Simulation summary

Q: What does rev-vdW-DF2 give for Ge3SiC4 (P-6m2) (+2% uniaxial deformation along [11-20])?
A: The hole eff. mass (directional harmonic avg.) is 0.596 m_e, the elastic strain energy is 7.434 meV atom⁻¹ and the uniaxial stress σ (positive in tension) is 7.832 GPa.

Q: What does PBEsol+D3(BJ) give for Na3NbSe2Te2 (Fmm2)?
A: The hole eff. mass (directional harmonic avg.) is 0.377 m_e.

Task: estimate the PBEsol result for Cd2Ge3O8 (C2/m) (-2.4% uniaxial deformation along [100]) (remark: doubtful).
Answer: hole eff. mass (directional harmonic avg.) 1.792 m_e

Q: What does AM05 give for ScHf2NbO8 (I-4m2)?
A: The hole eff. mass (directional harmonic avg.) is 2.646 m_e.

Q: What does rVV10 give for C18H14O2Se2 (P-1) (-0.75% isotropic strain within the (010) plane) (remark: doubtful)?
A: The hole eff. mass (directional harmonic avg.) is 1.319 m_e.

Task: estimate the TASK result for ZrSiSe4 (I4_1/amd).
Answer: hole eff. mass (directional harmonic avg.) 0.880 m_e

Q: What does PBEsol give for Pb2SnZnS4 (Pm) (under an applied pressure of 2 GPa)?
A: The hole eff. mass (directional harmonic avg.) is 0.453 m_e.

Task: estimate the GLLB-SC result for KTaO3 (Pm-3m) (-1% isotropic strain within the (110) plane) (remark: doubtful).
Answer: hole eff. mass (directional harmonic avg.) 1.652 m_e

Q: What does PBEsol give for MgZn6Te7 (R3m) (+1.5% isotropic strain within the (11-20) plane)?
A: The hole eff. mass (directional harmonic avg.) is 0.206 m_e, the elastic strain energy is 3.398 meV atom⁻¹ and the average in-plane stress (σ_xx + σ_yy)/2 (tensile > 0) is 1.326 GPa.

Task: estimate the TASK result for CdSe (R-3m).
Answer: hole eff. mass (directional harmonic avg.) 0.512 m_e
Experiment gives CdSe (P63mc) a hole mass of 0.6 m_e.

Q: What does rVV10 give for C3I3N3 (R-3c) (under an applied pressure of 4.5 GPa)?
A: The hole eff. mass (directional harmonic avg.) is 1.389 m_e.

Q: What does r2SCAN give for SnPtO4 (I4_1md)?
A: The hole eff. mass (directional harmonic avg.) is 2.097 m_e.

Task: estimate the r2SCAN+D3(BJ)-ATM result for C4H6N6O3 (C2/c) (remark: doubtful).
Answer: hole eff. mass (directional harmonic avg.) 4.915 m_e

Q: What does optB88-vdW give for Ga5AlP2As4 (Pmm2) (shear strain of +1.8% between the [010] and [001] directions)?
A: The hole eff. mass (directional harmonic avg.) is 0.150 m_e.

Task: estimate the PBEsol result for Mg3CdF8 (Cmmm) (+3% biaxial strain in the (100) plane, other dimensions held) (remark: doubtful).
Answer: hole eff. mass (directional harmonic avg.) 1.885 m_e

Q: What does rVV10 give for C10H12As2O4 (P-1) (remark: doubtful)?
A: The hole eff. mass (directional harmonic avg.) is 4.020 m_e.

Task: estimate the PBEsol result for Sn3P4 (P-43m) (+1.6% (111) biaxial strain, out-of-plane dimension fixed).
Answer: hole eff. mass (directional harmonic avg.) 0.392 m_e, median optical transition energy E_med 3.041 eV, elastic strain energy 3.813 meV atom⁻¹ and average in-plane stress (σ_xx + σ_yy)/2 (tensile > 0) 1.681 GPa

Task: estimate the r2SCAN result for GaAlBAs3 (Cm).
Answer: hole eff. mass (directional harmonic avg.) 0.194 m_e, Voigt–Reuss–Hill shear modulus 60.68 GPa, E_VRH 148.3 GPa, Voigt-Reuss-Hill Poisson ratio ν_VRH 0.222 and calculated Vickers hardness (empirical relation) 9.163 GPa

Q: What does r2SCAN give for Sr2HFBr2 (P-4m2)?
A: The hole eff. mass (directional harmonic avg.) is 1.414 m_e.

Task: estimate the r2SCAN result for Ca4Zr3O10 (I4/mmm).
Answer: hole eff. mass (directional harmonic avg.) 1.424 m_e

Q: What does AK13 give for YIn2AlN4 (P4/mmm)?
A: The hole eff. mass (directional harmonic avg.) is 0.527 m_e.

Q: What does HISS+SOC give for C16H12N2O8PtS4 (P-1) (remark: doubtful)?
A: The hole eff. mass (directional harmonic avg.) is 8.362 m_e.

Task: estimate the TM result for scheelite-type YVO4.
Answer: hole eff. mass (directional harmonic avg.) 2.277 m_e

Q: What does r2SCAN give for Au2HPSe4 (P1)?
A: The hole eff. mass (directional harmonic avg.) is 1.158 m_e.